Simulation summary

Compound, Space group, Case, Method, Remark, net magnetization [μB per atom]
Rh4Cr3, I4/mmm, "(100) face, 6.6 Å thin film", PBEsol, doubtful, 0.07
NiAgCu3, Cm, -, LDA, -, 0.00